Q: What does N12 give for coesite (silica) (+1.6% biaxial strain in the (010) plane, other dimensions held)?
A: The mean electron mass is 0.51 m_e.
Experimentally, SiO2 (amorphous) has an electron mass of 0.5 m_e (film, tunnelling effective mass, thermally grown thin oxide, Fowler-Nordheim tunnelling).

Task: estimate the vdW-DF3-opt1 result for Ba2AlTaO6 in Fm-3m.
Answer: mean electron mass 0.87 m_e

Q: What does r2SCAN give for wurtzite-stannite Cu2ZnGeS4 in Pmn21?
A: The mean electron mass is 0.19 m_e.

Task: estimate the non-SCC DFTB+LJ (tight binding) result for r-BN in R3m (at 4.5 GPa).
Answer: mean electron mass 0.79 m_e